1. Li2MoO4 (space group No. 227): DFT (LDA) (remark: doubtful: it includes the strain energy of another functional's geometry) E_f -2.4 eV per atom; vs experimental value: Li2MoO4 (hexagonal, R-3): formation enthalpy -1521 kJ/mol, or -2.252 eV/atom
2. AlGeNO2 (space group No. 74): DFT (LDA) (remark: doubtful: it includes the strain energy of another functional's geometry) E_f -1.6 eV per atom
3. PtSe2Te2Zr (space group No. 164): r²SCAN+D3(BJ) E_f -1.0 eV per atom
4. BeTe2Zn (space group No. 122): DFT (r2SCAN) E_f -0.5 eV per atom
5. GeMnS4 (space group No. 12): r²SCAN+rVV10 E_f -0.6 eV per atom
6. V3Cr3Ge2 (space group R32): DFT (r2SCAN) E_f -0.2 eV per atom
7. NbSeSi (space group No. 129): SOGGA (remark: doubtful: it includes the strain energy of another functional's geometry) E_f -0.8 eV per atom
8. Al2IrRh3W2 (space group No. 65): DFT (r2SCAN) E_f -0.7 eV per atom
9. FK3O4 (space group No. 139): SevenNet-0 (machine-learned potential) E_f -1.3 eV per atom
10. AlIn6Sb7 (space group No. 160): PET-OMAD-S (machine-learned potential) E_f -0.1 eV per atom
11. In3Ga5Sb5As3 (space group Pmm2): DFT (PBEsol) E_f -0.1 eV per atom
12. Pb5SnZnTe7 (space group R3m): MACE-MPA-0 (machine-learned potential) E_f -0.4 eV per atom
13. Ge2IrLa (space group No. 63): rev-vdW-DF2 E_f -0.7 eV per atom
14. AuNiZr2 (space group No. 26): mBEEF (remark: doubtful: it includes the strain energy of another functional's geometry) E_f -0.6 eV per atom
15. Cs3SbBr6 (space group Fm-3m): WC E_f -1.6 eV per atom
16. Ge2InScTe5 (space group No. 156): optPBE-vdW E_f -0.4 eV per atom
17. CGe3Pb2Si2 (space group No. 35): hybrid DFT (HSE06) (remark: doubtful: it includes the strain energy of another functional's geometry) E_f 0.5 eV per atom
18. Ti8MoWNi6 (space group I4/mmm): DFT (PBEsol) E_f -0.3 eV per atom
19. C6H9N3S2 (space group No. 4): DFT (LDA) (remark: doubtful: it includes the strain energy of another functional's geometry) E_f -0.2 eV per atom
20. GeSi3Sn2 (space group No. 156): mBEEF (remark: doubtful: it includes the strain energy of another functional's geometry) E_f 0.2 eV per atom
21. Ir2W3Zr3 (space group No. 25): DFT (PBEsol) E_f -0.2 eV per atom
22. BeCdSeTe (space group No. 160): hybrid DFT (HSE06) E_f -0.5 eV per atom
23. Al4Hf5 (space group No. 193): DFT (LDA) (remark: doubtful: it includes the strain energy of another functional's geometry) E_f -0.3 eV per atom
24. P4Se3 (space group R-3m): rev-vdW-DF2 (remark: doubtful: it relaxed to a cell whose proportions differ from the given one's by over 8%) E_f 0.1 eV per atom